First-principles data

crystal & space group & theory & total magnetic moment per atom [μB per atom] \\
\hline
Mn-Fe-In compound MnFe$_5$In$_4$ & P4/mmm & GGA-PBEsol & 1.18 \\